Computed values

| crystal | space group | case | functional | specific surface energy [J m-2] |
|---|---|---|---|---|
| Co$_3$Nb$_2$Ge | P6$_3$/mmc | (10$\bar{1}$0) surface, 12.6 Å film | PET-OMat-S (machine-learned potential) | 2.5 |
| Ni$_3$Pd$_3$Ge$_2$Si | P$\bar{6}$2m | (10$\bar{1}$0) surface, 16.1 Å film | SevenNet-0 (machine-learned potential) | 1.2 |